Computed values

DD-RSH-CAM predicts that Ni on Si's site in GeSi3 (space group P-4m2) (an ordered alloy, on the 1c site with 4 Si neighbours at a mean 2.36 Å) has a nearest-neighbour Ni–Si distance, charge state 0 of 2.36 Å, a Ni off-site displacement, q = 0 of 0.22 Å, a nearest-neighbour Ni–Si distance, charge state -1 of 2.36 Å, a Ni off-site displacement, q = -1 of 0.19 Å, a nearest-neighbour Ni–Si distance, charge state -2 of 2.36 Å and a Ni off-site displacement, q = -2 of 0.16 Å.
r2SCAN + Kubo-Greenwood on PBEsol geometries gives randomly placed Si atoms on Pd sites in Pd2Si (space group P-62m) (12.2 per 100 lattice sites, or 18% of the Pd sites, atoms at rest, averaged over directions) (remark: not checked against measurements; part may come from the host's own distortion; the lattice partly rebuilt itself on relaxing; a cell changed shape, which a film might not allow) a residual resistivity ρ0 of 163 μΩ cm and a residual resistivity per unit defect concentration of 13 μΩ cm per % of sites.
r2SCAN-D4//ωB97X-D3(BJ) predicts that the gas-phase dissociation APTES → CH3CH2OSi(O)(OCH2CH3)CH2CH2CH2NH2 + C2H5 (parent molecule: (3-aminopropyl)triethoxysilane) (remark: not checked against measurements) has an energy required to break the bond at T = 0 K of 3.39 eV.
HSE06 on r2SCAN geometries predicts that an O atom (bonded to 3 In and 1 Ga; 2.91 Å from the defect) (the higher in coupling of 2 such) at an O vacancy holding one H (charge +1; as H on metal; the missing O was bonded to 3 In and 1 Ga; nearest metals In at 2.0 Å, In at 2.2 Å, In at 2.3 Å, Ga at 2.9 Å and In at 3.7 Å) in indium gallium oxide (amorphous, 3 In per 1 Ga) (remark: such values missed their lab check; a learned potential made the glass; the sign means little, as η is near 1) has a ¹⁷O C_Q of 2.92 MHz.
r²SCAN predicts that a Ga atom (neighbours O at 1.84, 1.89 and 1.90 Å; H at 1.56 Å; nearest metal Ga at 3.03 Å; 1.56 Å from the defect) at an O vacancy holding one H (charge +1; as H on metal; the missing O was bonded to 3 Ga; nearest metals Ga at 1.9 Å, Ga at 2.2 Å, Ga at 2.3 Å, Ga at 3.3 Å and Ga at 3.7 Å) in non-crystalline Ga2O3 (remark: such values missed their lab check; a learned potential made the glass) has a quadrupole interaction constant C_Q of the ⁷¹Ga nucleus of 24.8 MHz and a quadrupole asymmetry parameter η of 0.79.
r2SCAN-D4//ωB97X-D3(BJ) predicts that the gas-phase dissociative ionization e⁻ + Mo(dmae) → Mo + dmae⁺ (rearranged) + 2 e⁻ (dmae: 2-dimethylaminoethoxo) (remark: not checked against measurements) has a 0 K thermochemical threshold energy of 8.22 eV.
GGA-PBEsol gives wz-AlN:Mg,Ge with 12.5% Mg and 12.5% Ge as percentages of all cation sites (stress-free, one quasi-random Al36Mg6Ge6N48 cell) an open-circuit LA velocity along c, vL^D of 9.85 km/s.
rev-vdW-DF2//r2SCAN+rVV10 gives the etch step PF3(g) → F (on 1 Ge) + PF2 (on 1 Ge) (PF3 breaking its P-F bond) on bare p(2×2)-reconstructed Ge(100) surface (buckled dimers) (1.28 nm² cell) (remark: not checked against measurements) an energy change on adsorption of the intact reactant (negative if bound) of -0.52 eV and an energy change on forming the product from the separated reactants of -0.40 eV.
r2SCAN+rVV10 predicts that the ligand transfer O* + BF3 → O-BF2* + F*, which hands F to a top Mo atom (originally bonded to 6 O) on MoO3(010) (α phase, bare surface) (1.29 nm² cell) (remark: a structure isn't fully relaxed; the slab may be too thin) has a r(F–Mo) for the newly formed bond, product of 1.90 Å and a r(B–O) for the newly formed bond, product of 1.38 Å.
r2SCAN+rVV10 gives the reaction O-H* + AlMe2(OiPr) → O-AlMe2* + iPrOH (AlMe2(OiPr) = isopropoxodimethylaluminium) on amorphous SiO2 surface with an OH density of 4.1 nm⁻² (1.45 nm² cell) (remark: one patch of a glass that a learned potential made; the slab has a lower form) a d_Al-O (new bond, product state) of 1.75 Å.
PBEsol on rescaled r2SCAN geometries gives an unsupported Ø 0.81 nm nanowire with [111] axial orientation, made of Ir (space group Fm-3m, cubic) (24 atoms per repeat, 300 K, current along the wire) (remark: not checked against measurements; functionals differ widely on its moments; the k-mesh may miscount a channel) a ballistic quantum conductance at ΔEF = -0.2 eV of 5.26 G₀, a ballistic quantum conductance at ΔEF = -0.1 eV of 4.61 G₀, a ballistic quantum conductance at ΔEF = +0.1 eV of 3.68 G₀ and a ballistic quantum conductance at ΔEF = +0.2 eV of 3.46 G₀.
scalar-relativistic PBE0 predicts that an isolated neutral As–Ag atom pair (lowest electronic state found, relative to the separate atoms) (remark: not checked against measurements) has a two-body interaction energy at 0.8 Å separation of 449.1 eV, a two-body interaction energy at 0.9 Å separation of 282.3 eV, a two-body interaction energy at 1 Å separation of 175.1 eV, a two-body interaction energy at 1.1 Å separation of 108.2 eV, a two-body interaction energy at 1.2 Å separation of 67.29 eV and a two-body interaction energy at 1.3 Å separation of 42.04 eV.
rev-vdW-DF2 predicts that Ni on Se's site in free-standing monolayer InSe has a lowest-energy charge state for a mid-gap Fermi level of 0.00 e.
RPBE//r2SCAN+rVV10 gives the reaction RuCl2(CO)3* → RuCl2(CO)3(g) at the added Ru atom (originally bonded to 3 Ru) on Ru(0001) carrying one adatom (1.57 nm² cell) (remark: not checked against measurements; a ligand lies nearer to the terrace than to the adatom; a state may be metastable; its electronic state is in doubt) an E_des of the etch product of 2.22 eV.
ωB97M-V//ωB97X-D3(BJ) predicts that Cl-atom loss on electron ionization of gaseous AuCl2 (products: AuCl⁺ + Cl + 2 e⁻) (remark: not checked against measurements) has a 0 K thermochemical threshold energy of 12.63 eV.
HSE06 on r2SCAN geometries gives an O atom (bonded to 2 In, 1 Ga and 1 Zn; 3.21 Å from the defect) at interstitial H (charge -1; as a hydroxyl; nearest metals Ga at 2.4 Å, Ga at 2.5 Å, Ga at 2.7 Å, In at 2.8 Å and Ga at 2.9 Å) in non-crystalline InGaZnO4 (remark: such values missed their lab check; a learned potential made the glass; it may ionize in a larger cell; metals trap two of the electrons, and in HSE06 such forms are almost never as stable as charge +1; the sign means little, as η is near 1) a ¹⁷O C_Q of 2.19 MHz.